non-crystalline Si₂N₂O with 1.7 NH₂, 3.4 OH and 3.4 NH terminations per nm², O atom (in O4Ru; bonded to Ru, and to Si of the surface; one of 2 alike) of reacted RuO4 (turned into H2NO4Ru (with NH2 from the slab, on Si)), coverage 0.85 per nm²
functional: r2SCAN on r2SCAN+rVV10 geometries
remark: one small patch, and a learned potential made the glass; the surface is metastable, as it has a lower form; other products may be lower
max–min spread in initial-state O 1s chemical shifts among like atoms: 0.26 eV